Compound, Space group, Method, Result
ZrNb₂SiC₄, "R3m, rhombohedral", DFT-HSE06, theoretical band gap 0.00 eV
Hf6Sb2As, P-62m, optB88-vdW, electronic density of states near the Fermi level (within about 0.2 eV) 0.839 states/eV per atom